Simulation summary

Ag₂HgSnTe₄ (I4̄2m, No. 121)
functional: r²SCAN
formation energy: -0.18 eV atom⁻¹